{"compound": "cubic AlPd4 (001) surface", "space_group": "P213", "system": "thickness t = 9.9 Å", "method": "HSE06", "remark": "doubtful: it includes the strain energy of another functional's geometry", "E_surf [J/m^2]": 1.5}
{"compound": "Ta4CoP", "space_group": "P4/mcc", "system": "(101) surface, 3.8 Å film", "method": "BEEF-vdW", "remark": "doubtful: it includes the strain energy of another functional's geometry", "E_surf [J/m^2]": 2.5}
{"compound": "triclinic NbTa4Ti2 (010) surface", "space_group": "P-1", "system": "thickness t = 12.2 Å", "method": "HSE06", "remark": "doubtful: it includes the strain energy of another functional's geometry", "E_surf [J/m^2]": 2.6}
{"compound": "cubic GaCoRuGe (110) surface", "space_group": "F-43m", "system": "thickness t = 8.3 Å", "method": "r2SCAN", "E_surf [J/m^2]": 1.2}
{"compound": "tetragonal Ir5Cr (110) surface", "space_group": "P4/mmm", "system": "thickness t = 5.7 Å", "method": "PBEsol", "remark": "doubtful", "E_surf [J/m^2]": 3.4}
{"compound": "tetragonal Zr4Mg3 (001) surface", "space_group": "I4/mmm", "system": "thickness t = 16.9 Å", "method": "HSE06", "remark": "doubtful: it includes the strain energy of another functional's geometry", "E_surf [J/m^2]": 1.0}
{"compound": "hexagonal Al2MgB6 (10-10) surface", "space_group": "P6/mmm", "system": "thickness t = 18.2 Å", "method": "r2SCAN", "E_surf [J/m^2]": 2.8}
{"compound": "tetragonal TaSe4 (110) surface", "space_group": "P4/mcc", "system": "thickness t = 12.5 Å", "method": "GAM", "remark": "doubtful: it includes the strain energy of another functional's geometry", "E_surf [J/m^2]": -0.1}
{"compound": "rhombohedral Al5PAsSb3 (11-20) surface", "space_group": "R3m", "system": "thickness t = 8.4 Å", "method": "rVV10", "remark": "doubtful: it includes the strain energy of another functional's geometry", "E_surf [J/m^2]": 0.7}
{"compound": "rhombohedral SnInBr3 (0001) surface", "space_group": "R-3", "system": "thickness t = 14.2 Å", "method": "PBEsol", "E_surf [J/m^2]": 0.1}
{"compound": "tetragonal SnLaMg (100) surface", "space_group": "I4/mmm", "system": "thickness t = 9.1 Å", "method": "HISS", "remark": "doubtful: it includes the strain energy of another functional's geometry", "E_surf [J/m^2]": 1.1}
{"compound": "monoclinic YBa2S3 (010) surface", "space_group": "C2/m", "system": "thickness t = 12.6 Å", "method": "SevenNet-l3i5 (machine-learned potential)", "E_surf [J/m^2]": 0.6}
{"compound": "orthorhombic In3B2PAs4 (100) surface", "space_group": "Imm2", "system": "thickness t = 7.6 Å", "method": "LDA", "remark": "doubtful: it includes the strain energy of another functional's geometry", "E_surf [J/m^2]": 0.6}
{"compound": "monoclinic VCsS2 (100) surface", "space_group": "C2/c", "system": "thickness t = 10.2 Å", "method": "r2SCAN", "E_surf [J/m^2]": 0.3}
{"compound": "tetragonal NiMgP (100) surface", "space_group": "P4/nmm", "system": "thickness t = 5.6 Å", "method": "LDA", "remark": "doubtful: it includes the strain energy of another functional's geometry", "E_surf [J/m^2]": 1.3}
{"compound": "In6Ga2Bi", "space_group": "C2/m", "system": "(010) surface, 7.0 Å film", "method": "HSE06", "remark": "doubtful: it includes the strain energy of another functional's geometry", "E_surf [J/m^2]": 0.3}
{"compound": "tetragonal RuU2C2 (001) surface", "space_group": "I4/mmm", "system": "thickness t = 18.5 Å", "method": "PBEsol", "E_surf [J/m^2]": 2.2}
{"compound": "hexagonal CrV5 (10-10) surface", "space_group": "P63/mmc", "system": "thickness t = 12.8 Å", "method": "PBEsol", "E_surf [J/m^2]": 2.8}
{"compound": "tetragonal CoNbSi (001) surface", "space_group": "P4/nmm", "system": "thickness t = 6.2 Å", "method": "vdW-DF-cx", "remark": "doubtful: it includes the strain energy of another functional's geometry", "E_surf [J/m^2]": 2.7}
{"compound": "tetragonal Cu2RhTi (100) surface", "space_group": "I4/mmm", "system": "thickness t = 3.6 Å", "method": "rVV10", "remark": "doubtful: it includes the strain energy of another functional's geometry", "E_surf [J/m^2]": 2.1}
{"compound": "trigonal AlCu3 (11-20) surface", "space_group": "P3m1", "system": "thickness t = 4.0 Å", "method": "rev-vdW-DF2", "remark": "doubtful: it includes the strain energy of another functional's geometry", "E_surf [J/m^2]": 1.5}
{"compound": "triclinic iron tetranitride (FeN4)", "space_group": "P-1", "system": "(110) face, thickness t = 7.1 Å", "method": "MACE-MPA-0 (machine-learned potential)", "E_surf [J/m^2]": 1.4}
{"compound": "rhombohedral AlScY2O6 (11-20) surface", "space_group": "R-3", "system": "thickness t = 8.2 Å", "method": "MACE-MPA-0 (machine-learned potential)", "E_surf [J/m^2]": 1.0}
{"compound": "BaAlGeF", "space_group": "P4/nmm", "system": "(101) surface, 11.6 Å film", "method": "r²SCAN+SOC", "remark": "doubtful: it includes the strain energy of another functional's geometry", "E_surf [J/m^2]": 0.7}
{"compound": "monoclinic BiSrBS4 (001) surface", "space_group": "C2/m", "system": "thickness t = 14.6 Å", "method": "r2SCAN", "E_surf [J/m^2]": 0.1}
{"compound": "YAu", "space_group": "Cmcm", "system": "(100) surface, 9.2 Å film", "method": "HSE06", "remark": "doubtful: it includes the strain energy of another functional's geometry", "E_surf [J/m^2]": 1.1}
{"compound": "orthorhombic PbBa2F6 (100) surface", "space_group": "Immm", "system": "thickness t = 8.6 Å", "method": "N12", "remark": "doubtful: it includes the strain energy of another functional's geometry", "E_surf [J/m^2]": 0.3}
{"compound": "Co5NiAl6", "space_group": "P2/m", "system": "(100) surface, 12.0 Å film", "method": "r2SCAN", "E_surf [J/m^2]": 2.2}
{"compound": "tetragonal YMg4Ca5 (110) surface", "space_group": "P4/mmm", "system": "thickness t = 5.5 Å", "method": "HSEsol", "remark": "doubtful: it includes the strain energy of another functional's geometry", "E_surf [J/m^2]": 0.6}
{"compound": "tetragonal NiSr2H5 (100) surface", "space_group": "I4mm", "system": "thickness t = 5.2 Å", "method": "HSE06", "remark": "doubtful: it includes the strain energy of another functional's geometry", "E_surf [J/m^2]": 0.7}
{"compound": "Pb2CdS3", "space_group": "Cmcm", "system": "(001) surface, 8.7 Å film", "method": "PBEsol", "E_surf [J/m^2]": 0.3}
{"compound": "Ti3WNi2", "space_group": "P4/mmm", "system": "(110) surface, 8.7 Å film", "method": "HSE06", "remark": "doubtful: it includes the strain energy of another functional's geometry", "E_surf [J/m^2]": 2.3}